Q: What does DFT (PBEsol) give for the (100) CoPd surface (Pmmn) (6.6 Å thin film)?
A: The work function is 4.56 eV.

Q: What does PET-MAD-S 1.6 (machine-learned potential) give for rubidium graphite (P6/mmm)?
A: The bulk modulus is 85 GPa.

Task: estimate the DFT-LDA result for PbGe2SeTe2 (P3m1).
Answer: calculated widest gap near the Fermi level 0.553 eV and calculated gap between filled and empty levels 0.553 eV

Q: What does HSE06@PBE give for a two-dimensional crystal of In3GaTeSe3 (Cm) (1-layer slab) (remark: doubtful)?
A: The electron affinity is 4.04 eV.

Task: estimate the DFT (PBEsol) result for the (100) Sc5InN6 surface (C2/m) (9.5 Å thin film).
Answer: electron affinity 3.01 eV

Q: What does DFT (PBE) give for the (100) orthorhombic platinum monogermanide surface (5.7 Å thin film)?
A: The density of states within about 0.2 eV of the Fermi level is 0.602 states/eV per atom.

Q: What does DFT (PBE) give for Ce_Y in YRu2Si2 (I4/mmm) (1 out of 5) (remark: doubtful: it includes the strain energy of another functional's geometry)?
A: The substitution energy is 0.14 eV.

Task: estimate the DFT (PBEsol) result for neutral Sc_Y in YSc2InN4 (Pmm2) (biaxial ε∥ = +2%, (001) plane in the ordered lattice's basis, cell size 32 atoms).
Answer: mean outward shift of the defect site's first shell of neighbours -0.066 Å and largest shift of a host atom 0.081 Å

Q: What does DFT (PBEsol) give for Cd5STe4 (Cm) (remark: doubtful: the gap is so narrow that the bands may be inverted)?
A: The mean electron effective mass is 0.05 electron masses.

Q: What does WC give for orthorhombic Ag3Sn?
A: The density of states within about 0.2 eV of the Fermi level is 0.278 states/eV per atom.

Q: What does r2SCAN+rVV10 give for Cu2As (P4/nmm)?
A: The density of states within about 0.4 eV of the Fermi level is 0.314 states/eV per atom.

Q: What does r2SCAN+rVV10 give for the (001) monoclinic hafnium dioxide surface (10.3 Å thin film) (remark: doubtful: it includes the strain energy of another functional's geometry)?
A: The surface energy is 1.98 J/m².